Calculated properties

Compound, Case, Method, Remark, Result
perovskite BaZrO3 with 1 Si for Zr in 8 formula units, "stress-free, space group Cm", r2SCAN+rVV10, not checked against measurements; its symmetry isn't settled, mean bond length of Ba 2.931 Å; shortest bond of Ba 2.848 Å; effective coordination number of Ba 11.9; largest displacement of Ba from its ideal site 0.08 Å; mean bond length of Zr 2.084 Å; shortest bond of Zr 2.058 Å
(110)-stacked superlattice of perovskite-structured BaTiO₃ and BaZrO₃, "3 and 1 cation planes in turn, stress-free, space group Pmm2", r2SCAN+rVV10, not checked against measurements, mean bond length of Ba 2.863 Å; shortest bond of Ba 2.776 Å; effective coordination number of Ba 11.8; largest displacement of Ba from its ideal site 0.12 Å; mean bond length of Ti 1.947 Å; shortest bond of Ti 1.814 Å